First-principles data

vacuum-separated HfO2 (110) slab containing 4 cation planes and constructed from the nonpolar orthorhombic structure (space group Pbcn), indexed with a = 4.9 Å, b = 5.7 Å, c = 5.2 Å, coverage of 2 H2O per 39 Å² on each surface | r2SCAN+rVV10 (remark: not checked against measurements) | mean cation Bader charge in cation layer 1 (counted from the surface, mean of both faces) 2.67 e | mean cation Bader charge in cation layer 2 (counted from the surface, mean of both faces) 2.67 e
free-standing (111) slab of polar orthorhombic (Pca21) Hf0.5Zr0.5O2 with 5 cation layers, polarization along the c axis, alternating Hf/Zr layers, coverage of 6 H2O per 45 Å² on each surface | r2SCAN+rVV10 (remark: not checked against measurements) | mean cation Bader charge in cation layer 1 (counted from the polarization's positive face) 2.67 e | mean cation Bader charge in cation layer 2 (counted from the polarization's positive face) 2.67 e | mean cation Bader charge in cation layer 3 (counted from the polarization's positive face) 2.67 e | mean cation Bader charge in cation layer 4 (counted from the polarization's positive face) 2.67 e | mean cation Bader charge in cation layer 5 (counted from the polarization's positive face) 2.68 e